First-principles data

1. α-cristobalite SiO2(101) with 4.9 Cl per nm², reaction Cl* + MoOCl4 → MoOCl5* (bound by one of its O in the place of that Cl), 1.63 nm² cell, gas at 10 Pa: transition-state theory on HSE06-D3(BJ)//r²SCAN+rVV10 (remark: r2SCAN+rVV10 missed its lab check on sticking probabilities; with estimated vibrations) Arrhenius activation energy for reaction from the adsorbed state (250 °C) 1.50 eV, log10 k_fwd (k_fwd in s⁻¹, adsorbed reactant) at 250 °C -3.0, log10(k_rev/s⁻¹) at 250 °C 2.5, log10(forward TOF / s⁻¹) at 250 °C, without the back reaction -11.0
2. amorphous Si3N4 with 4.3 NH2 and 4.3 NH per 100 Å² of surface, reaction [C2H4S2]H* + Ru(EtCp)2 → [C2H4S2]Ru(EtCp)* + EtCpH (Ru(EtCp)2 = bis(ethylcyclopentadienyl)ruthenium) at a full inhibitor layer of 1,2-ethanedithiol (bound by ethanedithiol + NH2* → C2H5S2* + NH3; 3.4 per nm²), 1.16 nm² supercell, gas pressure 10 Pa: transition-state theory on ωB97M-V//r²SCAN+rVV10 (remark: not checked against measurements; crowded by its periodic images; its edge-sharing tetrahedra may be unusually reactive; one patch of a glass that a learned potential made; the reference layer relaxed to a lower form; the slab has a lower form; with estimated vibrations) Arrhenius activation energy for reaction from the adsorbed state (250 °C) 2.09 eV, log10 k_fwd (k_fwd in s⁻¹, adsorbed reactant) at 250 °C -6.5
3. Cu(111) (clean surface), reaction HfCp(NMe2)3 → C11H22HfN3* + H* (by C-H scission; HfCp(NMe2)3 = (cyclopentadienyl)tris(dimethylamido)hafnium) at a full inhibitor layer of thiophene (bound by thiophene → C4H3S* + ½ H2; 4.7 per nm²), less one molecule per cell,, 1.48 nm² supercell, gas pressure 10 Pa: transition-state theory on optB88-vdW//r²SCAN+rVV10 (remark: not checked against measurements; with estimated vibrations) Arrhenius activation energy for reaction from the adsorbed state (250 °C) 0.78 eV, log10 k_fwd (k_fwd in s⁻¹, adsorbed reactant) at 250 °C 5.3, log10 γ (γ = reaction probability per collision) at 250 °C -6.1
4. TiN(111) with a full monolayer of O at the next-layer N lattice sites and 1/3 ML H bonded to O, reaction O-H* + CoCp(CO)2 → O-Co(CO)2* + CpH (CoCp(CO)2 = dicarbonyl(cyclopentadienyl)cobalt), 0.93 nm² supercell, gas pressure 10 Pa: transition-state theory on rev-vdW-DF2//r²SCAN+rVV10 (remark: this method missed its lab check on sticking probabilities; a structure isn't fully relaxed; an approximate top, which may be no true saddle; its electronic state is in doubt; the path was followed in a higher electronic state) Arrhenius activation energy for reaction from the adsorbed state (250 °C) 1.03 eV, log10 k_fwd (k_fwd in s⁻¹, adsorbed reactant) at 250 °C 4.2, log10(k_rev/s⁻¹) at 250 °C 12.5, log10 γ (γ = reaction probability per collision) at 250 °C -8.9
5. (2×2)-O/Ru(0001) with 1/4 ML of O at hcp sites, reaction MoCl5 → MoCl4* + Cl* at a full inhibitor layer of aniline (bound by aniline → C6H6N* + ½ H2; 4.0 per nm²), 1.76 nm² supercell, gas pressure 10 Pa: transition-state theory on r²SCAN+rVV10 (remark: not checked against measurements; each molecule is taken to wait as the bound ion; from a constrained structure, not a true saddle; the adsorbed precursor is ionized, so this holds only at about one per cell; the top may be a constrained point on the way into the layer; with estimated vibrations) Arrhenius activation energy for reaction from the adsorbed state (400 °C) 0.68 eV, log10(ν / s⁻¹) of the reaction out of the adsorbed state at 400 °C 12.0, log10 k_fwd (k_fwd in s⁻¹, adsorbed reactant) at 400 °C 6.9, log10(forward TOF / s⁻¹) at 400 °C, without the back reaction 4.1
6. Si(100)-(2×1):NH2,H (one pair per dimer, NH2 confined to one side of the dimer row), reaction Si-H* + RuO4 → Si-(RuO4·H)*, 1.18 nm² supercell, gas pressure 10 Pa: transition-state theory on r²SCAN+rVV10 (remark: this method missed its lab check on sticking probabilities; a lower path may exist; a lower, reacted state exists; an electron probably moves on adsorption) Arrhenius activation energy for reaction from the adsorbed state (250 °C) 0.11 eV, log10(ν / s⁻¹) of the reaction out of the adsorbed state at 250 °C 12.0, log10 k_fwd (k_fwd in s⁻¹, adsorbed reactant) at 250 °C 11.0
7. bare W(110), reaction WF6 → WF5* + F* at a full inhibitor layer of acetic acid (bound by AcOH → C2H3O2* + ½ H2; 7.4 per nm²), 1.48 nm² cell, gas at 10 Pa: transition-state theory on rev-vdW-DF2//r²SCAN+rVV10 (remark: not checked against measurements; from a constrained structure, not a true saddle; the adsorbed precursor is ionized, so this holds only at about one per cell; the inhibitors move aside, over an unknown barrier; the top may be a constrained point on the way into the layer; with estimated vibrations) Arrhenius activation energy for reaction from the adsorbed state (400 °C) 3.20 eV, log10 k_fwd (k_fwd in s⁻¹, adsorbed reactant) at 400 °C -12.6, log10(forward TOF / s⁻¹) at 400 °C, without the back reaction -18.5
8. adsorbate-free amorphous HfO2, reaction RuCp2 → Ru(C5H5)* + C5H5* (RuCp2 = bis(cyclopentadienyl)ruthenium), 1.19 nm² supercell, gas pressure 10 Pa: transition-state theory on r²SCAN+rVV10 (remark: this method missed its lab check on sticking probabilities; an approximate top, which may be no true saddle; one patch of a glass that a learned potential made) Arrhenius activation energy for reaction from the adsorbed state (250 °C) 1.73 eV, log10(ν / s⁻¹) of the reaction out of the adsorbed state at 250 °C 13.0, log10 k_fwd (k_fwd in s⁻¹, adsorbed reactant) at 250 °C -3.7, log10(k_rev/s⁻¹) at 250 °C 0.0, log10(forward TOF / s⁻¹) at 250 °C, without the back reaction -5.6
9. Mo(110) (clean surface), reaction MoF6 → MoF4* + F* + F* at a full inhibitor layer of pyridine (bound by pyridine → C5H4N* + ½ H2; 4.6 per nm²), less one molecule per cell,, 1.54 nm² supercell, gas pressure 10 Pa: transition-state theory on r²SCAN+rVV10 (remark: not checked against measurements; an unconfirmed saddle; the inhibitors move aside, over an unknown barrier; with estimated vibrations) Arrhenius activation energy for reaction from the adsorbed state (400 °C) 0.01 eV, log10(ν / s⁻¹) of the reaction out of the adsorbed state at 400 °C 13.2, log10 k_fwd (k_fwd in s⁻¹, adsorbed reactant) at 400 °C 13.1, log10(k_rev/s⁻¹) at 400 °C 8.9, log10(forward TOF / s⁻¹) at 400 °C, without the back reaction 4.1
10. bare Co(0001), reaction C6H9* + H2O → hexyne + OH* at a full inhibitor layer of 3-hexyne (bound by hexyne → C6H9* + ½ H2; 3.4 per nm²), 1.47 nm² cell, gas at 10 Pa: transition-state theory on rev-vdW-DF2//r²SCAN+rVV10 (remark: r2SCAN+rVV10 missed its lab check on layers' densities and losses; a higher saddle may lie on the way) Arrhenius activation energy for reaction from the adsorbed state (250 °C) 0.86 eV, log10 k_fwd (k_fwd in s⁻¹, adsorbed reactant) at 250 °C 1.8, log10(k_rev/s⁻¹) at 250 °C 5.0, log10 γ (γ = reaction probability per collision) at 250 °C -11.0
11. native oxide of Co metal (wurtzite CoO(0001) model, 5.7 bridging OH groups per nm²), reaction Ru(tmm)(CO)3 → Ru(tmm)(CO)2* + CO (Ru(tmm)(CO)3 = tricarbonyl(trimethylenemethane)ruthenium) at a full inhibitor layer of butylphosphonic acid (bound by BuPO3H2 → PC4H10O3* + H*; 2.8 per nm²), less one molecule per cell,, 1.40 nm² supercell, gas pressure 10 Pa: transition-state theory on rev-vdW-DF2//r²SCAN+rVV10 (remark: not checked against measurements; an unconfirmed saddle; this method nearly closes the oxide's gap; with estimated vibrations) Arrhenius activation energy for reaction from the adsorbed state (250 °C) 1.92 eV, log10 k_fwd (k_fwd in s⁻¹, adsorbed reactant) at 250 °C -5.2, log10 γ (γ = reaction probability per collision) at 250 °C -15.8
12. bare amorphous Al2O3, reaction RuCp2 → Ru(C5H5)* + C5H5* (RuCp2 = bis(cyclopentadienyl)ruthenium), 1.11 nm² cell, gas at 10 Pa: transition-state theory on optB88-vdW//r²SCAN+rVV10 (remark: r2SCAN+rVV10 missed its lab check on sticking probabilities; a lower path may exist; includes a rearrangement of the surface; one patch of a glass that a learned potential made) Arrhenius activation energy for reaction from the adsorbed state (250 °C) 2.48 eV, log10 k_fwd (k_fwd in s⁻¹, adsorbed reactant) at 250 °C -9.9, log10(forward TOF / s⁻¹) at 250 °C, without the back reaction -11.0